PET-OMat-S (machine-learned potential) gives CuPt-ordered In0.5Ga0.5As (under biaxial strain of +4.5% in the (0001) plane, other dimensions fixed) a min. optical phonon freq. at Γ (imag. as negative) of 48.73 1/cm.

revPBE gives HfC (P6_3mc) (under biaxial strain of -0.5% in the (0001) plane) a cell volume per atom of 16.1 Å³ per atom.

EAM (force field) predicts that CoNiCu2 (Cmmm) has a cell volume per atom of 11.4 Å³ per atom.

PBEsol gives ZnSnPAs (P3m1) a min. optical phonon freq. at Γ (imag. as negative) of 49.79 1/cm.

r2SCAN gives a two-dimensional crystal of Bi2GaSbTe6 (same cell size and shape as Bi2InSbTe6) a directionally averaged hole effective mass (harmonic mean) of 0.760 mₑ.

PBEsol gives L12 Fe3Pt a magnetic moment of 2.11 Bohr magnetons per atom. As measured, it has a saturation moment per atom of 2.24 μB (Cu3Au type, 0 K, ordered state).

HSE06 predicts that a two-dimensional crystal of CdMnCl4 (ε_biax = +3.6% in plane) has a magnetic moment of 0.83 Bohr magnetons per atom.

MACE-MPA-0 (machine-learned potential) gives Ba3HfSn2O9 (P4/mmm) a cell volume per atom of 14.7 Å³ per atom.

rSCAN predicts that TiSnS2Se2 (P3m1) (remark: doubtful: the gap is so narrow that the bands may be inverted) has a conduction-band effective mass of 0.77 mₑ.

r2SCAN predicts that ThSi (P6_3/mmc) (initialized in the NiAs-type phase) has a density of states within about 0.2 eV of the Fermi energy of 0.719 states/eV per atom, a Fermi velocity averaged over the Fermi surface of 3.863 10⁵ m/s and a total energy with respect to the Pnma structure of 301.0 meV/atom.

MACE-MPA-0 (machine-learned potential) predicts that NbMo (I4_1/amd) has a compression modulus of 249 GPa.

rigid-ion Morse (force field) predicts that MgZn4O5 (P3m1) (+3% uniaxial strain along [1-100]) has a strain energy Es of 3.245 meV/atom and a uniaxial tensile stress (negative in compression) of 3.009 GPa.